DFT results

formula  symmetry  theory  result
orthorhombic Br$_7$Ge$_2$Na$_2$Rb  Imm2, orthorhombic  r2SCAN + SOC  spin splitting ΔE$_{VB}$ 4 meV; spin-orbit-induced spin splitting in the conduction band 14 meV
V3Mn2Al2  R-3m  r²SCAN  magnetic moment 0.00 μB/atom